[r2SCAN+rVV10] CaNiSrZn [R3m]: interband imaginary permittivity ε″ at 3 eV = 4.6, interband imaginary permittivity ε″ at 5 eV = 1.7
[r2SCAN+rVV10] AlSbO3 [P212121]: me* = 1.70 mₑ
[r2SCAN+rVV10] Cs2FeCrS4 [Fddd]: electron DOS effective mass = 3.1 mₑ, 300 K effective density of conduction-band states NC = 1.4e+20 cm⁻³, energy distance to the next-lowest conduction band with the same spin orientation = 0.06 eV, hole effective mass mp* = 3.6 mₑ, valence band DOS mass = 7.9 mₑ, Nv at 300 K = 5.6e+20 cm⁻³
[r2SCAN+rVV10] GdTe₆U [Amm2]: Gd 5d PDOS per atom integrated over occupied states = 2.0, Gd 4f PDOS per atom integrated over occupied states = 7.1, occupied Gd 4f band centre relative to EF = -5.67 eV, U 6d PDOS per atom integrated over occupied states = 2.4, U 5f PDOS per atom integrated over occupied states = 3.1, occupied U 5f band centre relative to EF = -0.41 eV